First-principles data

Si vacancy near the interface of SiO₂ on the (11̄00) face of 4H-SiC, in 4H-SiC, 1.9 Å from interface 1, site coordinated by 4 C by r2SCAN (remark: one site in one model; the defect moves or rebonds away from this site; its rebonding leaves an atom further out short of a bond; a broken-symmetry spin state; the same calculation in HSE06 missed its lab check) -> U_eff (q = +1) 0.71 eV, U_eff (q = 0) 0.39 eV
Ga-site vacancy close to the SiO₂/GaN(11̄00) interface, 6.2 Å from interface 2 on the GaN side, site with 4 N neighbors by r2SCAN (remark: one site in one model; the same calculation in HSE06 missed its lab check) -> U_eff (q = -1) 0.49 eV, U_eff (q = -2) 0.47 eV
N on O's site near the interface of amorphous Al2O3 on amorphous InGa3Zn2O8, 1.8 Å into the amorphous Al2O3 from interface 1, at a site bonded to 2 Al + 1 Ga by r2SCAN (remark: one site in one model; includes a wider rearrangement of the stack; the same calculation in HSE06 missed its lab check) -> U_eff (q = +1) -0.02 eV
Ga vacancy point defect near the junction of GaN(0001) and Al₀.₅Ga₀.₅N lattice-coherent with it in the plane, 6.2 Å into GaN from interface 1, Ga-face GaN (0001) / Al₀.₅Ga₀.₅N, 4-fold N coordination by HISS (remark: one site in one model; the defect moves or rebonds away from this site; the same calculation in HSE06 missed its lab check) -> U_eff (q = +3) 0.84 eV